Task: estimate the DFT-r2SCAN result for the (101) surface of MgHf2Ir3 in P4/mmm (6.0 Å film).
Answer: mean NN distance 2.593 angstrom, slab thickness between the outermost nuclei 4.919 angstrom and minimum nearest-neighbour distance 2.555 angstrom

Task: estimate the PET-OMat-S (machine-learned potential) result for Ca_Au^{0} in Ca2Pd3Au in No. 166 (pure-element reservoirs, 24-atom supercell).
Answer: E_form 1.4 eV

Task: estimate the PBEsol+DMFT result for H_i^{0} in PdNb2S6 in No. 12 (27-site supercell).
Answer: long-time d-shell moment in the paramagnet (maximum over sites) 0.062 Bohr magnetons and maximum short-time (τ = 0) d-shell moment 1.648 Bohr magnetons

Q: What does DFT-HSE06 give for MoAl2Cu3 in No. 5 (remark: doubtful: a missing or small moment may come from starting with too little spin, or none)?
A: The electronic density of states near the Fermi level (within about 0.4 eV) is 0.448 states/eV per atom.

Task: estimate the DFT-HSE06 result for P_N in NH4At in No. 215 (1 in every 8 substituted).
Answer: theoretical maximum gap around the Fermi energy 3.379 eV and theoretical electronic gap between occupied and empty levels 3.379 eV

Q: What does DFT-PBEsol give for ScTa4Fe5 in No. 123?
A: The lowest zone-center optical phonon frequency (negative if imaginary) is 47.22 cm-1.

Task: estimate the MS0 result for the (110) surface of InGaSb2 in Pmc21 (11.6 Å film).
Answer: electron affinity χ 4.0 eV

Q: What does DFT-PBEsol give for Zr_Ta in K3ScTa2O9 in No. 164 (1 in every 6 substituted)?
A: The substitution energy is 1.6 eV.

Task: estimate the DFT-HSE06 result for W_Ta in Zr3Ta2C5 in No. 12 (1 in every 6 substituted).
Answer: substitution energy 2.0 eV

Task: estimate the WC result for orthorhombic barium silicide.
Answer: theoretical maximum gap around the Fermi energy 0.760 eV and theoretical electronic gap between occupied and empty levels 0.760 eV
In experiments on it, the band gap is 1.3 eV (orthorhombic BaSi2 type, 300 K, indirect).

Task: estimate the TASK result for Lu substituting for Sr in Ruddlesden-Popper Sr2TiO4 in I4/mmm (1 in 10) (remark: doubtful).
Answer: total spin magnetic moment of the cell 0.111 Bohr magnetons and largest single-site spin moment (m_max) 0.024 Bohr magnetons

Q: What does DFT-r2SCAN give for Fe_Pd (next to 8 Pd, 2 W and 2 Zn) in WPd6Zn in No. 123 (1 in every 24 substituted)?
A: The cell parameter a is 3.888 angstrom, the lattice parameter c is 7.742 angstrom, the doped-site bond distance d_avg, averaged over the 12 nearest neighbours is 2.720 angstrom and the relative variation of the volume per atom is -0.407 %.

Q: What does DFT-r2SCAN give for the (110) surface plane of K3BP2 in No. 15 (18.5 Å thick)?
A: The electron affinity χ is 1.1 eV.

Task: estimate the DFT-PBEsol result for the (101) surface plane of Au5Cu4Ge in No. 123 (9.2 Å thick).
Answer: work function 4.6 eV

Q: What does DFT-PBEsol give for v_Zn^{0} (site 3 of 4) in MgHgZn4S6 in No. 156 (pure-element reservoirs, 36-atom supercell)?
A: The E_form is 4.0 eV.

Task: estimate the DFT-HSE06 result for P_N (3-fold site) in BaHf3N4 in No. 194 (1 in every 24 substituted) (remark: doubtful: it includes the strain energy of another functional's geometry).
Answer: substitution energy 2.0 eV